At the DFT-LDA level, ordered TiSe1.5S0.5 in Cm shows a density of states within about 0.2 eV of the Fermi energy of 0.259 states/eV per atom.
According to DFT-LDA, Ag2PtGa in F-43m has a density of states within about 0.2 eV of the Fermi energy of 0.317 states/eV per atom and a ⟨vF⟩ of 10.82 10⁵ m/s.
At the DFT-LDA level, ordered Sn0.25Si0.25Ge0.5 in R3m (+0.8% (0001) biaxial strain) shows a density of states within about 0.2 eV of the Fermi energy of 0.059 states/eV per atom, a strain energy of 1.287 meV/atom and a mean in-plane normal stress in the tension-positive convention of 1.174 GPa.
According to GGA-PBEsol, PbHgSe2 in R-3m (remark: doubtful) has a density of states within about 0.2 eV of the Fermi energy of 0.192 states/eV per atom.
According to MS2, CrFeHgZn in P4mm (at 4 gigapascals) (remark: not the ground state) has a density of states within about 0.2 eV of the Fermi energy of 0.484 states/eV per atom, a ⟨vF⟩ of 4.229 10⁵ m/s, a spin polarization near EF of -21.45 % and a largest local magnetic moment (spin contribution) of 3.200 Bohr magnetons.
According to GGA-PBE, RuIr in P-6m2 (-2.4% biaxial strain in the (0001) plane) has a density of states within about 0.2 eV of the Fermi energy of 0.983 states/eV per atom, a ⟨vF⟩ of 5.299 10⁵ m/s and a mean in-plane normal stress in the tension-positive convention of -18.50 GPa.
According to WC, FeCo2NiB2 in Fmm2 (-1% (100) biaxial strain) has a density of states within about 0.2 eV of the Fermi energy of 0.974 states/eV per atom, a spin polarization near EF of -49.27 % and a largest local magnetic moment (spin contribution) of 1.999 Bohr magnetons.
At the AM05 level, AgAuCuIn in P3m1 shows a density of states within about 0.2 eV of the Fermi energy of 0.224 states/eV per atom.
According to SCAN, TiWCo4 in F-43m has a density of states within about 0.2 eV of the Fermi energy of 0.790 states/eV per atom, a spin polarization near EF of 9.47 % and a largest local magnetic moment (spin contribution) of 1.487 Bohr magnetons.
According to r2SCAN+rVV10, InAuSb2 in P3m1 has a density of states within about 0.2 eV of the Fermi energy of 0.509 states/eV per atom and a ⟨vF⟩ of 6.723 10⁵ m/s.
According to GGA-PBEsol, NaLiNbSe2 in P3m1 has a density of states within about 0.2 eV of the Fermi energy of 0.400 states/eV per atom.
According to SCAN, Ta4CBr in P4mm has a density of states within about 0.2 eV of the Fermi energy of 0.718 states/eV per atom.